Computed values

According to MACE-MPA-0 (machine-learned potential), FePd (iron palladium) (No. 166) has an elastic constant C$_{44}$ of 54.04 GPa, a Voigt-Reuss-Hill Poisson ratio ν$_{VRH}$ of 0.327, a longitudinal wave speed c$_L$ in a polycrystal of 5.103 km/s, an aggregate shear-wave velocity V$_S$ of 2.589 km/s and a θ$_D$ from elastic constants of 357.7 K.
At the MACE-MPA-0 (machine-learned potential) level, Ga3PAsSb (P3m1) shows an elastic constant C$_{44}$ of 27.57 GPa, a Voigt-Reuss-Hill Poisson ratio ν$_{VRH}$ of 0.281, a H$_V$ (empirical estimate) of 4.499 GPa, a longitudinal wave speed c$_L$ in a polycrystal of 4.468 km/s, an aggregate shear-wave velocity V$_S$ of 2.466 km/s and a θ$_D$ from elastic constants of 281.0 K.
At the MACE-MPA-0 (machine-learned potential) level, TiCo$_2$Al$_2$ (No. 107) shows an elastic constant C$_{44}$ of 82.88 GPa.
According to SevenNet-l3i5 (machine-learned potential), NbSiC$_2$ (No. 160) has an elastic constant C$_{44}$ of 40.62 GPa, a Voigt-Reuss-Hill Poisson ratio ν$_{VRH}$ of 0.342, a longitudinal wave speed c$_L$ in a polycrystal of 7.579 km/s, an aggregate shear-wave velocity V$_S$ of 3.713 km/s and a θ$_D$ from elastic constants of 536.4 K.
According to MACE-MPA-0 (machine-learned potential), Fe$_2$CoNi (No. 123) has an elastic constant C$_{44}$ of 95.50 GPa, a Voigt-Reuss-Hill Poisson ratio ν$_{VRH}$ of 0.350, a longitudinal wave speed c$_L$ in a polycrystal of 5.133 km/s, an aggregate shear-wave velocity V$_S$ of 2.465 km/s and a θ$_D$ from elastic constants of 365.2 K.
At the SevenNet-0 (machine-learned potential) level, ordered Hf$_{0.5}$Ti$_{0.5}$N (No. 187) shows an elastic constant C$_{44}$ of 113.2 GPa, a Voigt-Reuss-Hill Poisson ratio ν$_{VRH}$ of 0.311, a longitudinal wave speed c$_L$ in a polycrystal of 6.673 km/s, an aggregate shear-wave velocity V$_S$ of 3.491 km/s and a θ$_D$ from elastic constants of 527.4 K.
At the SevenNet-0 (machine-learned potential) level, FePt$_2$Hg (No. 123) shows an elastic constant C$_{44}$ of 4.17 GPa, a Voigt-Reuss-Hill Poisson ratio ν$_{VRH}$ of 0.451, a longitudinal wave speed c$_L$ in a polycrystal of 3.001 km/s, an aggregate shear-wave velocity V$_S$ of 0.899 km/s and a θ$_D$ from elastic constants of 120.6 K.
According to PET-OMat-S (machine-learned potential), Ga$_3$Al$_5$As$_4$Sb$_4$ (No. 156) has an elastic constant C$_{44}$ of 26.11 GPa.
At the PET-OMat-S (machine-learned potential) level, K5AuSb2 (R-3m) shows an elastic constant C$_{44}$ of 3.58 GPa.
According to SevenNet-0 (machine-learned potential), Fe2PtNi9 (P-3m1) has an elastic constant C$_{44}$ of 50.92 GPa, a Voigt-Reuss-Hill Poisson ratio ν$_{VRH}$ of 0.370, a longitudinal wave speed c$_L$ in a polycrystal of 5.325 km/s, an aggregate shear-wave velocity V$_S$ of 2.420 km/s and a θ$_D$ from elastic constants of 361.5 K.
At the SevenNet-0 (machine-learned potential) level, ScInGa$_2$O$_6$ (No. 146) shows an elastic constant C$_{44}$ of 54.53 GPa, a max. Γ phonon freq. (computed cell) of 613.3 cm^-1, a ΔH$_{mix}$ relative to ScIn$_3$O$_6$ (R3) and ScGa$_3$O$_6$ (R3) of 11.80 meV atom⁻¹, a Voigt-Reuss-Hill Poisson ratio ν$_{VRH}$ of 0.328, a longitudinal wave speed c$_L$ in a polycrystal of 6.482 km/s and an aggregate shear-wave velocity V$_S$ of 3.280 km/s.
At the MACE-MPA-0 (machine-learned potential) level, RhCo (P63/mmc) shows an elastic constant C$_{44}$ of 106.3 GPa.